DFT results

Mg2 P1 Sr6 (P21/c, monoclinic) was studied in r2SCAN meta-GGA, where its Sr–P nearest-neighbor distance equals 2.96 Å and its Sr–Mg nearest-neighbor distance equals 3.61 Å. La1 Pd4 Te2 (P42/mnm, tetragonal) was studied in r2SCAN meta-GGA, where its Pd–Te nearest-neighbor distance equals 2.70 Å and its La–Te nearest-neighbor distance equals 3.23 Å. Co1 Sb6 Zn1 (C2/m, monoclinic) was studied in r2SCAN+rVV10, where its Co–Sb nearest-neighbor distance equals 2.52 Å and its Zn–Sb nearest-neighbor distance equals 2.69 Å. Within r2SCAN meta-GGA, Li4Y3MnSe8 (R-3m) is found to have a Mn–Se nearest-neighbor distance of 2.70 Å, a Li–Se nearest-neighbor distance of 2.77 Å and an Y–Se nearest-neighbor distance of 2.83 Å. Within r2SCAN meta-GGA, Bi1 C1 Sc2 Y1 (P4/mmm, tetragonal) is found to have a Sc–C nearest-neighbor distance of 2.30 Å, an Y–C nearest-neighbor distance of 2.45 Å and an Y–Bi nearest-neighbor distance of 3.25 Å. Within r2SCAN+U, Li3 Mn3 O8 Ti1 (P-1, triclinic) is found to have a Mn–O nearest-neighbor distance of 1.92 Å, a Ti–O nearest-neighbor distance of 1.92 Å and a Li–O nearest-neighbor distance of 2.16 Å. Y2NiTe (Cmcm) was studied in r2SCAN meta-GGA, where its dNN(Ni–Ni) equals 2.61 Å, its Y–Ni nearest-neighbor distance equals 2.77 Å and its Y–Te nearest-neighbor distance equals 3.11 Å. YSb3Te6 (P21/m) was studied in r2SCAN+rVV10, where its Sb–Te nearest-neighbor distance equals 2.86 Å and its Y–Te nearest-neighbor distance equals 3.14 Å. Within r2SCAN meta-GGA, Mg4 Pt5 Sc1 (P4/mmm, tetragonal) is found to have a Mg–Pt nearest-neighbor distance of 2.72 Å and a Sc–Pt nearest-neighbor distance of 2.78 Å. Within r2SCAN+rVV10, Ba4Sb2SiS11 (Cmc21) is found to have a dNN(S–S) of 2.09 Å, a Si–S nearest-neighbor distance of 2.10 Å, a Sb–S nearest-neighbor distance of 2.41 Å and a Ba–S nearest-neighbor distance of 3.18 Å. Within r2SCAN meta-GGA, Ge2 In3 Pd1 Sr3 (P-62m, hexagonal) is found to have an In–Ge nearest-neighbor distance of 2.94 Å, a Pd–In nearest-neighbor distance of 2.94 Å and a Sr–Pd nearest-neighbor distance of 3.15 Å. Au1 Ga2 Pd1 Sr1 (P4/nmm, tetragonal) was studied in r2SCAN meta-GGA, where its Pd–Ga nearest-neighbor distance equals 2.52 Å, its Au–Ga nearest-neighbor distance equals 2.60 Å and its Sr–Pd nearest-neighbor distance equals 3.38 Å. Ba2CuTaS5 (Cmc21) was studied in r2SCAN meta-GGA, where its Cu–S nearest-neighbor distance equals 2.27 Å, its Ta–S nearest-neighbor distance equals 2.37 Å and its Ba–S nearest-neighbor distance equals 3.02 Å. Within r2SCAN+rVV10, Ba2 Br2 F1 H1 (P-4m2, tetragonal) is found to have a Ba–F nearest-neighbor distance of 2.66 Å, a Ba–H nearest-neighbor distance of 2.66 Å and a Ba–Br nearest-neighbor distance of 3.38 Å. Bi1 Cl8 Na2 Sn1 (P2/m, monoclinic) was studied in r2SCAN+rVV10, where its Sn–Cl nearest-neighbor distance equals 2.56 Å, its Bi–Cl nearest-neighbor distance equals 2.66 Å and its Na–Cl nearest-neighbor distance equals 2.71 Å. KAg2AcI6 (R-3) was studied in r2SCAN+rVV10, where its Ag–I nearest-neighbor distance equals 2.75 Å, its Ac–I nearest-neighbor distance equals 3.26 Å and its K–I nearest-neighbor distance equals 3.40 Å. Within r2SCAN+rVV10, potassium hydrogen oxalate (P21/c, monoclinic) is found to have a H–O nearest-neighbor distance of 1.05 Å, a C–O nearest-neighbor distance of 1.22 Å and a K–O nearest-neighbor distance of 2.70 Å. K3La2CeS6 (C2/m) was studied in r2SCAN+rVV10, where its Ce–S nearest-neighbor distance equals 2.88 Å, its La–S nearest-neighbor distance equals 2.90 Å and its K–S nearest-neighbor distance equals 3.22 Å. Br1 Cl1 N2 Sr4 (P2/m, monoclinic) was studied in r2SCAN meta-GGA, where its Sr–N nearest-neighbor distance equals 2.61 Å, its Sr–Cl nearest-neighbor distance equals 3.18 Å and its Sr–Br nearest-neighbor distance equals 3.20 Å. Sc6MgIr5 (Immm) was studied in r2SCAN meta-GGA, where its Sc–Ir nearest-neighbor distance equals 2.77 Å and its Sc–Mg nearest-neighbor distance equals 2.85 Å. Al1 Pt9 Y2 (Cmmm, orthorhombic) was studied in r2SCAN meta-GGA, where its Pt–Al nearest-neighbor distance equals 2.61 Å, its dNN(Pt–Pt) equals 2.61 Å and its Y–Pt nearest-neighbor distance equals 3.02 Å. Ce1 O8 Pu1 Y2 (Pmmm, orthorhombic) was studied in r2SCAN+U, where its Pu–O nearest-neighbor distance equals 2.15 Å, its Ce–O nearest-neighbor distance equals 2.32 Å and its Y–O nearest-neighbor distance equals 2.32 Å. La1 Ni2 Pt1 (R-3m, rhombohedral) was studied in r2SCAN meta-GGA, where its Ni–Pt nearest-neighbor distance equals 2.50 Å and its La–Ni nearest-neighbor distance equals 2.60 Å. Co4ZnAl5 (P4/mmm) was studied in r2SCAN meta-GGA, where its Co–Al nearest-neighbor distance equals 2.41 Å and its Zn–Al nearest-neighbor distance equals 2.68 Å. Within r2SCAN meta-GGA, Cu1 Ga1 Sr6 (Amm2, orthorhombic) is found to have a Cu–Ga nearest-neighbor distance of 2.40 Å, a Sr–Cu nearest-neighbor distance of 3.16 Å, a Sr–Ga nearest-neighbor distance of 3.23 Å and a dNN(Sr–Sr) of 4.18 Å. Within r2SCAN meta-GGA, Al5 Sc4 Zr1 (P4/mmm, tetragonal) is found to have a Sc–Al nearest-neighbor distance of 2.91 Å and a Zr–Al nearest-neighbor distance of 2.94 Å. Within r2SCAN meta-GGA, Rh4AsP (P4/mmm) is found to have a Rh–P nearest-neighbor distance of 2.40 Å and a Rh–As nearest-neighbor distance of 2.45 Å. Bi1 Rh1 Se1 (P213, cubic) was studied in r2SCAN meta-GGA, where its Rh–Se nearest-neighbor distance equals 2.56 Å and its Bi–Rh nearest-neighbor distance equals 2.70 Å. Co1 Ni1 Sc4 (C2/c, monoclinic) was studied in r2SCAN meta-GGA, where its Sc–Co nearest-neighbor distance equals 2.58 Å and its Sc–Ni nearest-neighbor distance equals 2.63 Å. Within r2SCAN meta-GGA, KMnTeO6 (P312) is found to have a Mn–O nearest-neighbor distance of 1.86 Å, a Te–O nearest-neighbor distance of 1.93 Å and a K–O nearest-neighbor distance of 2.75 Å. Pu2TcPt3Si4 (P-4m2) was studied in r2SCAN meta-GGA, where its Pt–Si nearest-neighbor distance equals 2.42 Å, its Tc–Si nearest-neighbor distance equals 2.45 Å and its Pu–Si nearest-neighbor distance equals 3.21 Å. Dy1 Rb3 Sc2 Te6 (C2/m, monoclinic) was studied in r2SCAN+rVV10, where its Sc–Te nearest-neighbor distance equals 2.97 Å, its Dy–Te nearest-neighbor distance equals 3.07 Å and its Rb–Te nearest-neighbor distance equals 3.55 Å.